Within r²SCAN ΔSCF on r²SCAN+rVV10 geometries, a surface Ir atom (bonded to 9 Ir, and to I of the adsorbate; level with the adsorbate-free surface's top heavy atom; one of 6 alike) beside reacted SiH2I2 (split into SiH (on Ir), H (on Ir) and 2 × I (on Ir)) on clean Ir(111) (0.98 nm⁻² coverage) (remark: its lab check passed, but had no case like this; other products may be lower) is found to have a core-level Ir 4f7/2 binding energy (from the Fermi level, calibrated to one measured line) of 60.44 eV, a core-level Ir 4f7/2 binding-energy shift (relative to the substrate's own line) of -0.37 eV, an initial-state part of the Ir 4f7/2 shift (relative to the substrate's own line) of -0.39 eV and a final-state (screening) part of the Ir 4f7/2 shift (relative to the substrate's own line) of 0.02 eV.